Calculated properties

r²SCAN+rVV10 gives the reaction Ti-O + CH3OH → Ti-OCH3 + H-O of one molecule with one Ti-O bond in amorphous TiO2 (at one 1.95 Å bond picked as typical, with the attacked Ti bonded to 6 O, and the leaving O to 3 Ti at angles of 107° and 135° to the bond, in the product) (remark: a learned potential made the glass; other bonds change too; the attacked bond doesn't fully break) a Bader effective charge of the Ti being attacked of 2.32 e, a leaving O Bader charge of -1.29 e, a net Bader charge on the reacting molecule's O of -1.19 e and a Bader charge of the transferred hydrogen of 0.67 e.